Computed values

H_O in low-density a-InGaZnO4 (4.75 g/cm³), defect charge -1, H lying 2.50 Å from the closest O and bound to Ga at 1.59 and 2.18 Å and to In at 2.37 Å / r2SCAN (remark: a learned potential made the glass; this method's wavenumbers just missed their lab check) / top harmonic frequency among the H vibrations 1787 cm-1 / q_Bader(H) -0.47 e